## monoclinic CuSn₂Sb₃ (No. 8)
MACE-MPA-0 (machine-learned potential) results
formation energy per atom: 0.05 eV atom⁻¹

## cubic RhAl₂ (No. 225)
HSEsol results
DOS near E_F (about ±0.2 eV): 0.397 states/eV per atom
average Fermi velocity: 9.831 10⁵ m/s

## tetragonal Ru₂Co₂Ag (No. 107), at the lattice parameters of Ru₂Co₂Cu
DFT-PBEsol results
DOS near E_F (about ±0.2 eV): 1.230 states/eV per atom
spin polarization near the Fermi level: 4.51 %
Voigt–Reuss–Hill shear modulus: 150.3 GPa
Hill Young's modulus E_H: 394.8 GPa
elastic constant C11: 568.0 GPa
elastic constant C12: 192.7 GPa

## InPd2SnBi (C2/m)
DFT (r2SCAN) results
calculated bandgap: 0.00 eV

## SrScS2 (Imma), C2/m order
hybrid DFT (HSE06) results
DOS near E_F (about ±0.4 eV): 0.332 states/eV per atom

## monoclinic C₃ClN (No. 11)
HSE06+D3 results
calculated minimum direct band gap: 5.233 eV

## cubic NpAl₃ (No. 221)
DFT-PBEsol results
remark: not the ground state
lowest zone-centre optic mode frequency (negative when imaginary): 187.3 cm^-1

## rhombohedral V₂WNb₂ (No. 166)
DFT-PBEsol results
lowest zone-centre optic mode frequency (negative when imaginary): 154.9 cm^-1

## orthorhombic CsLuCdSe₃ (No. 63)
DFT-PBEsol results
atomic volume: 29.9 Å^3/atom

## monoclinic BaSr₂Mg₃O₆ (No. 5), +1.5% [100]/[010] shear strain
DFT-PBEsol results
reciprocal of the direction-averaged inverse hole effective mass: 2.849 m₀
ΔE vs. the undeformed cell: 0.437 meV per atom
σ_shear: 0.594 GPa

## Ru3Ir2Cu2 (R-3m)
rMS-RPBEl results
DOS near E_F (about ±0.2 eV): 0.841 states/eV per atom

## wurtzite germanium carbide, -2.25% isotropic strain within the (0001) plane
DFT-PBEsol results
ΔE vs. the undeformed cell: 19.82 meV per atom
direction-averaged in-plane stress σ_ip (positive for tension): -12.34 GPa

## trigonal CoPdSn₂ (No. 164)
DFT (LDA) results
remark: doubtful: it includes the strain energy of another functional's geometry
formation energy per atom: -0.31 eV atom⁻¹

## triclinic Y₄Bi₂Se₉ (No. 2)
HSE06+D3(BJ) results
calculated minimum direct band gap: 2.481 eV
reciprocal of the direction-averaged inverse hole effective mass: 1.145 m₀

## Fe7Ni (Pmmm)
hybrid DFT (HSE06) results
magnetization M: 2.68 μ_B/atom

## TaRu4NiAl2 (R-3m)
SevenNet-l3i5 (machine-learned potential) results
atomic volume: 14.0 Å^3/atom

## orthorhombic Cs₂Li₂RhO₄ (No. 71), +1% isotropic strain within the (001) plane
DFT (r2SCAN) results
largest Cs–ligand distance in the first coordination shell: 3.716 Å
strain component in the direction normal to (001): -0.505 %

## MoP2 (C2/m)
SevenNet-l3i5 (machine-learned potential) results
atomic volume: 14.9 Å^3/atom

## rhombohedral BaZrP₂ (No. 166)
DFT-PBEsol results
elastic-constant Debye temperature T_D: 341.4 K

## tetragonal MnFe₅Al₆ (No. 123)
LAK results
remark: doubtful: the cells may be in different spin or electronic states, so their differences needn't come from the stated change
magnetization M: 1.05 μ_B/atom

## monoclinic TiMo₃N₄ (No. 10), +4.5% isotropic strain within the (001) plane
PET-MAD-S 1.6 (machine-learned potential) results
atomic volume: 10.5 Å^3/atom

## tetragonal Ni₂Cu₂Al₃ (No. 107)
DFT-PBEsol results
atomic volume: 12.0 Å^3/atom

## tetragonal RuPd₈ (No. 139)
MS1 results
calculated bandgap: 0.00 eV

## rhombohedral BaCdPCl (No. 160)
PET-MAD-S 1.6 (machine-learned potential) results
lowest zone-centre optic mode frequency (negative when imaginary): 72.45 cm^-1

## monoclinic Na₂NiO₃ (No. 12), at the lattice parameters of Na₂PdO₃
DFT-PBEsol results
incompressibility: 69 GPa

## triclinic C₂ClNO (No. 2), P = 1 GPa
N12-SX results
remark: doubtful
reciprocal of the direction-averaged inverse hole effective mass: 5.021 m₀

## brannerite-type zinc metavanadate
DFT (r2SCAN) results
m_e*: 1.69 m₀

## monoclinic BaSrAu₂Sn (No. 8)
PET-MAD-S 1.6 (machine-learned potential) results
atomic volume: 28.9 Å^3/atom

## TaSn3S2Se6 (P3m1)
vdW-DF2 results
DOS near E_F (about ±0.4 eV): 0.229 states/eV per atom

## tetragonal In₂Al₃As₄Bi (No. 119)
PET-MAD-S 1.6 (machine-learned potential) results
Voigt–Reuss–Hill shear modulus: 29.48 GPa
Hill Young's modulus E_H: 75.61 GPa
elastic constant C11: 100.5 GPa
elastic constant C12: 27.37 GPa
elastic constant C13: 45.27 GPa
elastic constant C33: 84.29 GPa

## Nb3ZnIn2 (P4/mmm)
DFT-PBEsol results
formation energy per atom: -0.01 eV atom⁻¹

## Co2PtNi3 (P3m1)
EAM (force field) results
lowest zone-centre optic mode frequency (negative when imaginary): 51.21 cm^-1